With r²SCAN, we obtain for Nb4Al2CN in P-3m1 a ħω_p of 3.65 eV, an rms electron group velocity at EF of 4.95 ×10⁵ m/s, an interconnect figure of merit ρλ of 20.5 ×10⁻¹⁶ Ω m², a lowest Drude plasma frequency of 1.56 eV, a highest plasma frequency ωp in any direction of 4.33 eV and a ρ0λ along the best axis of 14.9 ×10⁻¹⁶ Ω m².

Calculations on Ba3In2Al2 in C2/m with r²SCAN yield a ħω_p of 2.33 eV, an rms electron group velocity at EF of 3.80 ×10⁵ m/s, an interconnect figure of merit ρλ of 36.6 ×10⁻¹⁶ Ω m², a lowest Drude plasma frequency of 1.06 eV, a highest plasma frequency ωp in any direction of 3.49 eV and a ρ0λ along the best axis of 17.2 ×10⁻¹⁶ Ω m².

Calculations on La2PtAg in P2_1/m with r²SCAN yield a ħω_p of 3.85 eV, an rms electron group velocity at EF of 4.21 ×10⁵ m/s, an interconnect figure of merit ρλ of 15.0 ×10⁻¹⁶ Ω m², a lowest Drude plasma frequency of 3.38 eV, a highest plasma frequency ωp in any direction of 4.36 eV and a ρ0λ along the best axis of 12.4 ×10⁻¹⁶ Ω m².

With r²SCAN, we obtain for In7Sn5 in Pmm2 a ħω_p of 7.55 eV, an rms electron group velocity at EF of 11.2 ×10⁵ m/s, an interconnect figure of merit ρλ of 10.3 ×10⁻¹⁶ Ω m², a lowest Drude plasma frequency of 7.20 eV, a highest plasma frequency ωp in any direction of 7.76 eV and a ρ0λ along the best axis of 9.68 ×10⁻¹⁶ Ω m².

Calculations on Ni12InSn3 in P4/mmm with r²SCAN yield a ħω_p of 2.11 eV, an rms electron group velocity at EF of 1.84 ×10⁵ m/s, an interconnect figure of merit ρλ of 25.6 ×10⁻¹⁶ Ω m², a lowest Drude plasma frequency of 1.77 eV, a highest plasma frequency ωp in any direction of 2.27 eV and a ρ0λ along the best axis of 22.0 ×10⁻¹⁶ Ω m².

Calculations on LuNiSn in Pnma with r²SCAN yield a ħω_p of 3.86 eV, an rms electron group velocity at EF of 4.96 ×10⁵ m/s, an interconnect figure of merit ρλ of 17.2 ×10⁻¹⁶ Ω m², a lowest Drude plasma frequency of 3.44 eV, a highest plasma frequency ωp in any direction of 4.55 eV and a ρ0λ along the best axis of 12.1 ×10⁻¹⁶ Ω m².

With r²SCAN, we obtain for YMg8Cu4 in I4/mmm a ħω_p of 4.49 eV, an rms electron group velocity at EF of 5.29 ×10⁵ m/s, an interconnect figure of merit ρλ of 14.4 ×10⁻¹⁶ Ω m², a lowest Drude plasma frequency of 4.36 eV, a highest plasma frequency ωp in any direction of 4.72 eV and a ρ0λ along the best axis of 13.2 ×10⁻¹⁶ Ω m².

Calculations on AgInGaSn in Pmm2 with r²SCAN yield a ħω_p of 7.80 eV, an rms electron group velocity at EF of 12.1 ×10⁵ m/s, an interconnect figure of merit ρλ of 10.3 ×10⁻¹⁶ Ω m², a lowest Drude plasma frequency of 7.45 eV, a highest plasma frequency ωp in any direction of 8.37 eV and a ρ0λ along the best axis of 9.47 ×10⁻¹⁶ Ω m².

With r²SCAN+U, we obtain for Fe(PO4)F in C2/c a ħω_p of 1.00 eV, an rms electron group velocity at EF of 1.42 ×10⁵ m/s, an interconnect figure of merit ρλ of 84.8 ×10⁻¹⁶ Ω m², a lowest Drude plasma frequency of 0.41 eV, a highest plasma frequency ωp in any direction of 1.61 eV and a ρ0λ along the best axis of 38.3 ×10⁻¹⁶ Ω m².

Calculations on LaAg in Pnma with r²SCAN yield a ħω_p of 2.36 eV, an rms electron group velocity at EF of 3.20 ×10⁵ m/s, an interconnect figure of merit ρλ of 30.8 ×10⁻¹⁶ Ω m², a lowest Drude plasma frequency of 2.16 eV, a highest plasma frequency ωp in any direction of 2.55 eV and a ρ0λ along the best axis of 29.3 ×10⁻¹⁶ Ω m².

Calculations on Ca3Ag9In2 in Immm with r²SCAN yield a ħω_p of 4.40 eV, an rms electron group velocity at EF of 6.43 ×10⁵ m/s, an interconnect figure of merit ρλ of 18.1 ×10⁻¹⁶ Ω m², a lowest Drude plasma frequency of 3.68 eV, a highest plasma frequency ωp in any direction of 5.22 eV and a ρ0λ along the best axis of 13.5 ×10⁻¹⁶ Ω m².

Calculations on Ti3Ta2Al3 in Immm with r²SCAN yield a ħω_p of 2.77 eV, an rms electron group velocity at EF of 2.68 ×10⁵ m/s, an interconnect figure of merit ρλ of 18.8 ×10⁻¹⁶ Ω m², a lowest Drude plasma frequency of 2.29 eV, a highest plasma frequency ωp in any direction of 3.47 eV and a ρ0λ along the best axis of 12.4 ×10⁻¹⁶ Ω m².

With r²SCAN, we obtain for ScMgRh5P2 in P4/mmm a ħω_p of 4.30 eV, an rms electron group velocity at EF of 3.96 ×10⁵ m/s, an interconnect figure of merit ρλ of 11.4 ×10⁻¹⁶ Ω m², a lowest Drude plasma frequency of 4.22 eV, a highest plasma frequency ωp in any direction of 4.46 eV and a ρ0λ along the best axis of 11.1 ×10⁻¹⁶ Ω m².

Calculations on Zr6FeSi2 in P-62m with r²SCAN yield a ħω_p of 2.81 eV, an rms electron group velocity at EF of 2.46 ×10⁵ m/s, an interconnect figure of merit ρλ of 16.9 ×10⁻¹⁶ Ω m², a lowest Drude plasma frequency of 2.24 eV, a highest plasma frequency ωp in any direction of 3.70 eV and a ρ0λ along the best axis of 10.4 ×10⁻¹⁶ Ω m².

With r²SCAN, we obtain for CaLa2Pt4Ga3 in P-4m2 a ħω_p of 3.85 eV, an rms electron group velocity at EF of 4.28 ×10⁵ m/s, an interconnect figure of merit ρλ of 15.0 ×10⁻¹⁶ Ω m², a lowest Drude plasma frequency of 2.87 eV, a highest plasma frequency ωp in any direction of 4.26 eV and a ρ0λ along the best axis of 11.9 ×10⁻¹⁶ Ω m².

With r²SCAN, we obtain for La2Zn2Si3 in Cmcm a ħω_p of 2.46 eV, an rms electron group velocity at EF of 3.63 ×10⁵ m/s, an interconnect figure of merit ρλ of 33.6 ×10⁻¹⁶ Ω m², a lowest Drude plasma frequency of 2.27 eV, a highest plasma frequency ωp in any direction of 2.56 eV and a ρ0λ along the best axis of 28.2 ×10⁻¹⁶ Ω m².